{"compound": "Ti2AuB3", "space_group": "P-3m1", "method": "r²SCAN", "volume [A^3/atom]": 10.8}
{"compound": "cesium calcium iodide", "space_group": "I4/mcm", "method": "r2SCAN+rVV10", "volume [A^3/atom]": 44.7}